Simulation summary

Formula & Symmetry & Case & Theory & Remark & Result \\
\hline
PtCuGa4 & P4/mmm, no. 123 & (101) slab, 10.1 Å film & r2SCAN & - & mean density of states in a window of roughly ±0.2 eV centred on E_F 0.374 states/eV per atom \\
In2TiO5 & Cmcm & N substituting for O (2-fold site), 1 in 30 & mBEEF & - & total magnetization of the cell 1 Bohr magnetons; largest on-site spin moment 0.536 Bohr magnetons \\
LaNi2GeSb & P4/nmm, no. 129 & - & PBEsol & - & formation enthalpy -0.8 eV atom⁻¹ \\
Sb3AsSe6 & P21/m & - & HSE06+D3 & - & calculated direct band gap 0.552 eV \\
RbCl2F & P4/mmm & (110) surface, 8.4 Å film & r2SCAN & - & ionization potential 6.5 eV \\
Ti4VAl2C3 & R3m & Si substituting for C (site 2 of 3), 1 in 12 & r2SCAN & - & substitution energy 4.2 eV \\
BaNbAs & P4/nmm & neutral As-on-Nb antisite, 24-atom cell, from the pure elements & r2SCAN+D3(BJ) & - & defect formation enthalpy ΔH_f 0.6 eV \\
YNi3AuB & P-31m, no. 162 & Ga incorporated on the B sublattice (Ga(B)), 1 in 6 & r2SCAN & - & mean density of states in a window of roughly ±0.4 eV centred on E_F 0.455 states/eV per atom \\
NbAu4Ag & P4/mmm, no. 123 & (110) slab, 8.1 Å film & r2SCAN & - & mean NN distance 2.840 Å; slab thickness between the outermost nuclei 6.295 Å; smallest interatomic separation 2.788 Å \\
In4Ga4SSe7 & P1, no. 1 & neutral Se interstitial (Se(i)), 32-atom cell, from the pure elements & rVV10 & - & defect formation enthalpy ΔH_f 0.6 eV \\
CaLa2Te3 & P-3m1, no. 164 & neutral antisite La on the Ca sublattice (La(Ca)), 24-atom cell, from the pure elements & PBEsol & - & defect formation enthalpy ΔH_f 0.1 eV \\
Tl4Br3At & Cmmm, no. 65 & Pb incorporated on the Tl sublattice (Pb(Tl)) (next to 2 At and 4 Br), 1 in 16 & LDA & - & calculated width of the largest electronic gap close to E_F 1.579 eV; calculated gap between the highest occupied and lowest unoccupied levels 0.000 eV \\
Ba2Zn2O2SeTe & P3m1, no. 156 & (11-20) slab, 10.5 Å film & r2SCAN & - & ionization potential 4.3 eV \\
Ru6GaGe & P-6m2, no. 187 & - & PET-OMAD-S (machine-learned potential) & - & formation enthalpy 0.1 eV atom⁻¹ \\
Y6Al2C & - & (111) film, about 11 Å thick (on the ordered crystal's own axes) & PBEsol & - & calculated bandgap 0.0 eV \\
HfZr3S4Se4 & P1, no. 1 & neutral Se interstitial (Se(i)), 24-atom cell, from the pure elements & r2SCAN+D3(BJ) & - & defect formation enthalpy ΔH_f 1.7 eV \\
CaCu2O3 & Pmmn, no. 59 & Li incorporated on the Ca sublattice (Li(Ca)), 1 in 8 & SOGGA & doubtful: it includes the strain energy of another functional's geometry & substitution energy 2.7 eV \\
YZrGe & I4/mmm, no. 139 & (001) slab, 7.9 Å film & HSE12s & - & mean density of states in a window of roughly ±0.2 eV centred on E_F 0.854 states/eV per atom \\
CsAuS & Cmcm, no. 63 & P incorporated on the S sublattice (P(S)), 1 in 8 & PBEsol+SOC & - & total magnetization of the cell 0.994 Bohr magnetons; largest on-site spin moment 0.242 Bohr magnetons; highest atom-resolved orbital moment m_L in absolute value 0.027 Bohr magnetons \\
Pd4Au3Al & I4/mmm & neutral Au vacancy (next to 4 Au and 8 Pd), 32-atom cell, from the pure elements & optB88-vdW & doubtful: it includes the strain energy of another functional's geometry & defect formation enthalpy ΔH_f 1.2 eV \\
Ti3VMn4 & P4/mmm, no. 123 & - & OFR2 & - & mean density of states in a window of roughly ±0.4 eV centred on E_F 1.064 states/eV per atom \\
Mn2Fe2Pd3Ni & F222 & - & HSE06 & - & calculated bandgap 0.0 eV \\
LaYZn2In2 & P-3m1, no. 164 & - & PET-MAD-S 1.6 (machine-learned potential) & - & formation enthalpy -0.6 eV atom⁻¹ \\
CaV2O6 & C2/m & C substituting for O (site 3 of 3), 1 in 18 & SCAN & - & calculated width of the largest electronic gap close to E_F 1.364 eV; calculated gap between the highest occupied and lowest unoccupied levels 1.364 eV \\